r²SCAN+rVV10 run on Rb2Nb3Cl9 (C2/m, No. 12) finished: Pugh's ductility index (B/G) = 3.31, longitudinal sound velocity = 2.55 km s⁻¹, transverse wave speed cT = 1.18 km s⁻¹, mean sound speed = 1.33 km s⁻¹, Debye temperature θD = 134 K, κL,min = 0.31 W/(m·K)